HBr on clean anatase TiO2(001), adsorbed without dissociation, 0.78/nm² by r²SCAN+rVV10 (remark: the real surface's reconstruction is left out; the surface is metastable, as it has a lower form; at best metastable, as a reacted form is lower in r2SCAN+rVV10; a bond of the surface opens) → shortest interfacial Br-Ti bond, adsorbate Br to substrate Ti 2.74 angstrom, largest change in d(Br–H) from the free to the adsorbed molecule 0.020 angstrom